When a substitutional antimony impurity at the zinc site (Sb_{Zn}) in IGZO (InGaZnO4) (R3m, rhombohedral) (on 1 of 4 sublattice sites) is calculated with PET-OMat-S (machine-learned potential), the substitution energy is 2.53 eV.

When Cd substituting for Ca in CsCaCl3 (Cmmm) (under -1.5% of biaxial strain in the (110) plane (on the ordered crystal's own axes), 1 in 6) is calculated with PET-OMat-S (machine-learned potential), the substitution energy is 4.03 eV.

We ran RPBE on a substitutional bismuth impurity at the antimony site (Bi_{Sb}) in GaAlSb2 (P-4m2, tetragonal) (on 1 of 16 sublattice sites) (remark: doubtful: it includes the strain energy of another functional's geometry) and found that its substitution energy is 0.48 eV.

When N substituting for C in Ta3AlC2 (P63/mmc) (1 in 16) is calculated with r2SCAN (remark: doubtful: it includes the strain energy of another functional's geometry), the substitution energy is -0.44 eV.